1. Zr3TaSi8 (C222): r2SCAN meta-GGA density 5.892 g/cm³, mean distance to the nearest neighbour 2.609 Å, lattice constant a 8.586 Å, lattice constant b 8.856 Å, lattice constant c 5.036 Å, mean distance from the Zr site to its 10 nearest neighbours 2.811 Å
2. B3 Pt4 (C2/c, #15), at the lattice parameters of Ni4B3: DFT (PBE) density of states within about 0.4 eV of the Fermi level 0.213 states/eV per atom